Simulation summary

GGA-PBEsol gives H4ZnO2Br2 [C2/m, #12] an average Zn-site bond length (2 nearest neighbors) of 2.015 Å.

r²SCAN gives ZnBa2O2Cl2 [C2/m, #12] an average Zn-site bond length (2 nearest neighbors) of 1.777 Å.